{"formula": "the reaction N2H4* → NH2NH* + H* on Ru(0001) precovered with 1.3 (Cp) per nm²", "case": "1.59 nm² cell", "xc": "rev-vdW-DF2", "remark": "this method missed its lab check on clean surfaces' barriers; the clean surface's cell may differ in width", "energy of the transition state less that on the clean surface, both relative to the gas [eV]": 0.34}
{"formula": "surface reaction H₂(ad) → 2 H(ad) on Mo(110) with coadsorbed C₆H₆ (2.3 nm⁻²)", "case": "1.75 nm² cell", "xc": "RPBE//rev-vdW-DF2", "remark": "the clean surface's cell may differ in width", "energy of the transition state less that on the clean surface, both relative to the gas [eV]": 0.03}
{"formula": "the reaction (CH3)3CN* → CH3C(CH2)(CH3)N* + H* on Si-terminated tetragonal MoSi2(112) precovered with 16.9 Si per nm²", "case": "1.24 nm² cell", "xc": "RPBE//rev-vdW-DF2", "remark": "the layer has a lower arrangement that the search missed; the surface itself rearranges; counts from the reactant's rearranged layer", "energy of the transition state less that on the clean surface, both relative to the gas [eV]": 0.08}
{"formula": "reaction Ir(MeCp)(chd)* → Ir(chd)* + (MeCp)* on Ir(111) precovered with 3.7 NH per nm²", "case": "1.61 nm² cell, chd: 1,3-cyclohexadiene", "xc": "rev-vdW-DF2", "remark": "this method missed its lab check on clean surfaces' barriers; the search may have missed a lower arrangement of the layer; the clean surface's value is doubtful; DFT didn't follow the whole path; it binds differently on the clean surface", "energy of the transition state less that on the clean surface, both relative to the gas [eV]": 0.97}
{"formula": "HCOOH(ads) → COOH(ads) + H(ads) on Rh(111) at a CH₂CHCH₂ precoverage of 3.0 nm⁻²", "case": "1.01 nm² cell", "xc": "rev-vdW-DF2", "remark": "this method missed its lab check on clean surfaces' barriers; the clean surface's value is doubtful", "energy of the transition state less that on the clean surface, both relative to the gas [eV]": 0.01}
{"formula": "reaction Ni(iPr-amd)2* → Ni(CH3CH(CH2)NC(CH3)NCH(CH3)CH3)(iPr-amd)* + H* on Al/Ni-terminated NiAl(110) precovered with 21.9 Ni per nm²", "case": "1.64 nm² cell, iPr-amd: N,N'-diisopropylacetamidinate", "xc": "rev-vdW-DF2", "remark": "this method missed its lab check on clean surfaces' barriers; the barrier may be far too high, as the path may not begin at the reactant's lowest pose; the clean surface was searched harder than the layer; it binds differently on the clean surface", "energy of the transition state less that on the clean surface, both relative to the gas [eV]": -1.71}